First-principles data

GaAs (gallium(III) arsenide), sulfur at the arsenic position complexed with a vacant gallium site, charge 0, spin 1, about Cs symmetry, nucleus: As with 3 Ga at 2.44 to 2.46 Å, with the most spin, mean of 2 alike; DD-PBE0 on HSE06 geometries (remark: the ground state is unsure; the isotropic part lacks core polarization); ⁷⁵As isotropic hfcc: 154 MHz; axial hyperfine interaction parameter b for ⁷⁵As (where A∥ = a + 2b): 59.4 MHz